DFT results

| compound | space group | system | theory | remark | result |
|---|---|---|---|---|---|
| monoclinic Mg12CSe11 | #9 | intermediate pair | PET-OMat-S (machine-learned potential) | - | energy change ΔE on forming the pair from isolated defects 0.587 eV |
| L12 AgCu3 | - | (111) surface plane, slab thickness = 6.4 Å | rev-vdW-DF2 | doubtful: the k-mesh, or the interpolation on it, may be too coarse | electronic DOS in a window of about ±0.2 eV centered on the Fermi energy 0.563 states/eV per atom |
| CaMgCu | P4/nmm | (100) surface, 16.9 Å film | r²SCAN | - | surface formation energy 0.8 J m⁻² |
| tetragonal Ti2RhSi2 | #127 | - | MACE-MPA-0 (machine-learned potential) | without LO-TO splitting | ω_max(Γ) 385 cm⁻¹ |
| monoclinic CaMgAuIn | #12 | (110) surface plane, slab thickness = 12.4 Å | r²SCAN | - | ⟨dNN⟩ 2.796 Å; slab thickness between the outermost nuclei 11.13 Å; minimum distance between any two atoms 2.624 Å |
| rhombohedral Cr4GeSe8 | #166 | Pb_Cr (site 2 of 2), substituted fraction x = 1/8 | r²SCAN | - | unit-cell parameter a 7.369 Å; unit-cell parameter c 18.79 Å; average of the 6 shortest interatomic distances from the doping site 2.786 Å; relative change in volume per atom 3.130 % |
| NbMo11Al4 | I-42m | neutral Nb-on-Al antisite, 32-atom cell | GGA-PBEsol | - | electronic DOS in a window of about ±0.4 eV centered on the Fermi energy 0.471 states/eV per atom |
| monoclinic MnBe5Te6 | #8 | - | GGA-PBEsol | doubtful | average electron effective mass 0.94 mₑ |